Simulation summary

Task: estimate the SevenNet-l3i5 (machine-learned potential) result for ZnAg5Sr [I-4m2].
Answer: volume 21 Å³/atom

Task: estimate the mBEEF result for Pt2ScMgSr [F222].
Answer: volume 22 Å³/atom

Q: What does PBEsol give for In7AlP8 [F-43m]?
A: The volume is 25 Å³/atom.

Q: What does HSE06 give for TiSn2 [Fddd]?
A: The volume is 21 Å³/atom.